Simulation summary

Si-N bond breaking by H2O (aqueous, Si3N4 cluster model SiF3-NHSi(OH)3), neat H₂O, associative path, 3 added explicit H₂O | ωB97M-V/SMD//B3LYP-D4 (remark: this method missed its lab check; no saddle was found, so a constrained structure stands in for it) | Gibbs energy of the fourth transition state relative to the separated reactants (Si-N breaks, 25 °C) -11.2 kJ/mol
the aqueous cleavage of the Zr-O bond of Zr(OH)3-OZr(OH)3 (a cluster model of ZrO2) by HF2⁻, 1 further explicit water, etchant at 1 mol/L, a path on which the metal first binds the new group | ωB97M-V/C-PCM//B3LYP-D4 (remark: this method missed its lab check; in ωB97M-V/SMD it lies below a neighboring minimum, so is no barrier from that side; includes the metal's uptake of water; the metal may hold too few waters; with so few waters the separated reactants lie too high, so the etchant seems too reactive; forms with a further bridge, which can be much lower, were left out) | Gibbs energy of the fourth transition state relative to the separated reactants (Zr-O breaks, 25 °C) -100.2 kJ/mol
HF-mediated cleavage, with H3PO4, of the Si–O bond in the SiO_xN_y cluster Si(NH2)3–OSiH3 in aqueous solution, associative mechanism, 3 additional explicit waters, preformed etchant complex at 1 mol/L | PBE0-D3(BJ)/SMD//B3LYP-D4 (remark: this method missed its lab check) | Gibbs energy of the fourth transition state relative to the separated reactants (Si-O forms and H transfer, 25 °C) -42.9 kJ/mol | Gibbs energy of the fourth intermediate relative to the separated reactants (adduct, 25 °C) -138.0 kJ/mol | Gibbs energy of the fifth transition state relative to the separated reactants (Si-O breaks and 2 H transfers, 25 °C) -42.3 kJ/mol | Gibbs energy of the product complex relative to the separated reactants (25 °C) -90.0 kJ/mol
aqueous reaction Si(NH2)2(OH)-NH2 + HF + H3PO4 (Si–N cleavage, silicon nitride cluster model), associative mechanism, 3 additional explicit waters, preformed etchant complex at 1 mol/L | ωB97M-V/SMD//B3LYP-D4 (remark: this method missed its lab check) | Gibbs energy of the fourth transition state relative to the separated reactants (Si-O forms, 25 °C) -54.9 kJ/mol | Gibbs energy of the fifth intermediate relative to the separated reactants (adduct, 25 °C) -96.9 kJ/mol | Gibbs energy of the sixth intermediate relative to the separated reactants (adduct, 25 °C) -139.7 kJ/mol | Gibbs energy of the sixth transition state relative to the separated reactants (Si-N breaks, 25 °C) -104.1 kJ/mol | Gibbs energy of the product complex relative to the separated reactants (25 °C) -140.7 kJ/mol
Si–O bond cleavage in SiF3-OAl(OH)2(H2O) (aluminum silicate cluster model) by HF2⁻ in aqueous solution, microsolvated by 3 extra waters, 1 mol/L etchant, associative route | ωB97M-V/SMD//B3LYP-D4 (remark: this method missed its lab check; includes the metal's uptake of water; the metal may hold too few waters; forms with a further bridge, which can be much lower, were left out) | Gibbs energy of the fourth transition state relative to the separated reactants (Si-O breaks, 25 °C) -13.9 kJ/mol | Gibbs energy of the product complex relative to the separated reactants (25 °C) -22.3 kJ/mol
aqueous-phase attack of the H2F3⁻ ion that cleaves the Si–N bond of Si(NHSiH3)(NH2)2-NHSiH3 (a cluster representing silicon nitride), microsolvated by 3 extra waters, 1 mol/L etchant, associative route | r2SCAN-D4/SMD//B3LYP-D4 (remark: this method missed its lab check; in ωB97M-V/SMD it lies below a neighboring minimum, so is no barrier from that side) | Gibbs energy of the fourth transition state relative to the separated reactants (H transfer, 25 °C) -54.9 kJ/mol
H2O2-induced oxidation in water of the In–As linkage in an In(OH)2(H2O)–AsH2 cluster representing InAs, stepwise oxidation, etchant concentration 1 mol/L, no extra explicit H2O | PBE0-D3(BJ)/SMD//B3LYP-D4 (remark: this method missed its lab check; includes the metal's uptake of water; the metal may hold too few waters) | Gibbs energy of the fourth transition state relative to the separated reactants (In-As breaks, 25 °C) -223.1 kJ/mol | Gibbs energy of the product complex relative to the separated reactants (25 °C) -245.2 kJ/mol
HF-mediated cleavage, with H3PO4, of the Si–O bond in the SiO_xN_y cluster Si(NH2)2(OH)–OSiH3 in aqueous solution, associative mechanism, 3 additional explicit waters, preformed etchant complex at 1 mol/L | PBE0-D3(BJ)/SMD//B3LYP-D4 (remark: this method missed its lab check; in ωB97M-V/SMD it lies below a neighboring minimum, so is no barrier from that side) | Gibbs energy of the fourth transition state relative to the separated reactants (H transfer, 25 °C) -71.8 kJ/mol | Gibbs energy of the fifth transition state relative to the separated reactants (H transfer, 25 °C) -65.8 kJ/mol
reaction of the F⁻ anion with Si(OH)F2–OSiH3 (model compound for SiO2) that cleaves the Si–O linkage in water, microsolvated by 4 extra waters, 1 mol/L etchant, associative route | ωB97M-V/C-PCM//B3LYP-D4 (remark: this method missed its lab check; in ωB97M-V/SMD it lies below a neighboring minimum, so is no barrier from that side) | Gibbs energy of the fourth transition state relative to the separated reactants (H transfer, 25 °C) 37.5 kJ/mol
the aqueous cleavage of the Si-O bond of SiF3-OSn(OH)3 (a cluster model of a silicate of Sn) by OH⁻, 3 further explicit waters, etchant at 1 mol/L, associative path | LC-ωPBE-D3(BJ)/SMD//B3LYP-D4 (remark: this method missed its lab check; in ωB97M-V/SMD it lies below a neighboring minimum, so is no barrier from that side; includes the metal's uptake of water; the metal may hold too few waters; forms with a further bridge, which can be much lower, were left out) | Gibbs energy of the fourth transition state relative to the separated reactants (H transfer, 25 °C) -107.1 kJ/mol
wet chemical oxidation of the Si-Si bond in silicon (cluster model SiF3-SiH2SiH3) by aqueous HO2⁻, microsolvated by 3 additional H2O, c(etchant) = 1 mol/L, oxidation in multiple steps | ωB97M-V/C-PCM//B3LYP-D4 (remark: this method missed its lab check) | Gibbs energy of the fourth transition state relative to the separated reactants (2 Si-O bonds form, Si-Si breaks, O-O breaks and H transfer, 25 °C) -22.5 kJ/mol | Gibbs energy of the product complex relative to the separated reactants (25 °C) -604.2 kJ/mol
the aqueous cleavage of the Si-O bond of SiF3-OSiH3 (a cluster model of SiO2) by F⁻, 1 further explicit water, etchant at 1 mol/L, associative path | LC-ωPBE-D3(BJ)/SMD//B3LYP-D4 (remark: this method missed its lab check; with so few waters the separated reactants lie too high, so the etchant seems too reactive) | Gibbs energy of the fourth transition state relative to the separated reactants (Si-O breaks, 25 °C) -25.9 kJ/mol | Gibbs energy of the product complex relative to the separated reactants (25 °C) -58.4 kJ/mol
the aqueous cleavage of the Si-N bond of Si(CH3)(NH2)2-NHSiH3 (a cluster model of SiCN) by HF with H3PO4, 3 further explicit waters, etchant at 1 mol/L, its parts already together, associative path | PBE0-D3(BJ)/SMD//B3LYP-D4 (remark: this method missed its lab check) | Gibbs energy of the fourth transition state relative to the separated reactants (Si-N breaks, 25 °C) -59.9 kJ/mol | Gibbs energy of the product complex relative to the separated reactants (25 °C) -115.6 kJ/mol